Crystal; Symmetry; Case; Method; Remark; Result
Ca2MgAg3; P-3m1; (10-10) surface, 13.0 Å film; r2SCAN+rVV10; -; work function 3.3 eV
RhPtPd4; C2/m; -; PET-MAD-S 1.6 (machine-learned potential); without LO-TO splitting; highest zone-center phonon frequency 223 cm⁻¹
PtPdCu6; P4/mmm; neutral Cu on the Pd site (Cu_Pd), 32-atom cell; DFT (r2SCAN); -; density of states within about 0.4 eV of the Fermi level 0.350 states/eV per atom
Ba3LaSn2O9; P-3m1; neutral Ba vacancy (V_Ba) (site 1 of 2), 30-atom cell, from the pure elements; optB88-vdW; doubtful: it includes the strain energy of another functional's geometry; formation energy 9.9 eV
Ni3CuSn3; Cm; -; r2SCAN+rVV10; -; formation energy -0.1 eV per atom
Hf3Se; Cmcm; Nb dopant on a Hf site (Nb_Hf) (15-fold site), 1 in 18; DFT (r2SCAN); -; "lattice constant a 3.554 Å; lattice constant b 10.22 Å; lattice constant c 8.732 Å; mean distance from the doped site to its 15 nearest neighbours 3.227 Å; change in volume per atom -0.882 %"
SnGe; Cm; neutral Li in an interstitial position (Li_i), 36-atom cell, Sn-rich; DFT (r2SCAN); -; formation energy -0.3 eV
HfSc3Zn2Al6; R3m; -; MS0; doubtful: it includes the strain energy of another functional's geometry; energy of mixing from Sc2ZnAl3 and Hf2ZnAl3 in the R-3m structure 12.96 meV/atom
Ge3SiC4; Cm; Sn substituting for C (site 3 of 3), 1 in 16; MS2; -; calculated gap between filled and empty levels 0.000 eV
CaTi4O8; R-3m; neutral O vacancy (V_O) (site 2 of 2), 26-atom cell; DFT (r2SCAN); -; density of states within about 0.4 eV of the Fermi level 0.458 states/eV per atom
Ba2TaS2Se2; I4/mmm; -; MVS; -; density of states within about 0.4 eV of the Fermi level 0.365 states/eV per atom
Ga4Al2AsSb5; C2; -; PET-OMAD-S (machine-learned potential); without LO-TO splitting; highest zone-center phonon frequency 324 cm⁻¹